Computed values

When potassium mercury tin bromide (KHg2SnBr8) (space group No. 2) is calculated with r²SCAN+rVV10, the effective mass of holes in a direction inclined at 17° to [1−1−1] is 5.6 m0, the effective mass of holes in a direction inclined at 20° to [101] is 9.2 m0 and the effective mass of holes in a direction inclined at 15° to [110] is 15 m0.
When C26H38CuN4O8 (space group No. 1) is calculated with r²SCAN+rVV10, the effective mass of holes at 2° to the b-axis is 41 m0.
When thallium copper cadmium bromide (Tl2CuCdBr6) (space group No. 87) is calculated with r²SCAN+rVV10, the effective hole mass parallel to the ab plane is 1.8 m0 and the c-axis hole effective mass is 3.9 m0.
We ran r²SCAN+rVV10 on C10H10Cl2N2O (space group No. 2) and found that its effective mass of holes in a direction inclined at 8° to [110] is 1.6 m0 and its m*_h (∥ [1−10]) is 6.9 m0.
When barium copper sulfide (BaCu2S2) (space group No. 70) is calculated with r2SCAN, the effective mass of holes in the a direction is 0.45 m0, the c-axis hole effective mass is 1.5 m0 and the m*_h,b is 3.4 m0.
We ran r2SCAN on Cs3NaRe6C6N6S8 (space group No. 53) and found that its m*_h,b is 17 m0, its c-axis hole effective mass is 33 m0 and its effective mass of holes in the a direction is 37 m0.
We ran r²SCAN+rVV10 on C9H9FN2O (space group No. 2) and found that its effective mass of holes at 5° to the b-axis is 2.8 m0, its hole effective mass at 9° from the normal to the ab plane is 37 m0 and its m* of holes at 5° from the normal to (100) is 47 m0.
When PtTeCl2 (space group P21/m) is calculated with r²SCAN+rVV10, the hole effective mass at 9 degrees from the crystallographic c direction is 0.80 m0, the m*_h,b is 1.1 m0 and the m* of holes at 9° from the normal to (100) is 6.4 m0.
When lanthanum palladium telluride (La2PdTe3) (space group No. 62) is calculated with r²SCAN+rVV10, the m*_h,b is 0.26 m0, the effective mass of holes in the a direction is 0.63 m0 and the c-axis hole effective mass is 4.3 m0.
When sodium ruthenium bromide (NaRuBr6) (space group No. 84) is calculated with r²SCAN+rVV10, the effective hole mass parallel to the ab plane is 8.7 m0 and the c-axis hole effective mass is 2.8 m0.
When lead palladium chloride (Pb2PdCl6) (space group No. 14) is calculated with r²SCAN+rVV10, the hole effective mass at 3° from the normal to the ab plane is 2.3 m0, the m*_h,b is 5.8 m0 and the effective hole mass along a direction 3° from the a axis is 44 m0.
When NiC4N6 (nickel dicyanamide) (space group No. 136) is calculated with r2SCAN, the effective hole mass parallel to the ab plane is 4.7 m0 and the c-axis hole effective mass is 1.6 m0.
When sodium americium niobium oxide (NaAmNb4O12) (space group No. 139) is calculated with r2SCAN, the effective hole mass parallel to the ab plane is 1.7 m0.
We ran r²SCAN+rVV10 on Na2BCl5 (space group No. 8) and found that its m* of holes at 20° from the normal to (100) is 8.6 m0, its hole effective mass at 20 degrees from the crystallographic c direction is 12 m0 and its m*_h,b is 14 m0.
When strontium cadmium bismuth fluoride (SrCdBiF) (space group No. 129) is calculated with r²SCAN+rVV10, the effective hole mass parallel to the ab plane is 0.26 m0 and the c-axis hole effective mass is 17 m0.
When OsPS (space group P21/c) is calculated with r2SCAN, the effective hole mass along a direction 10° from the a axis is 0.73 m0, the m*_h,b is 0.99 m0 and the hole effective mass at 10° from the normal to the ab plane is 3.8 m0.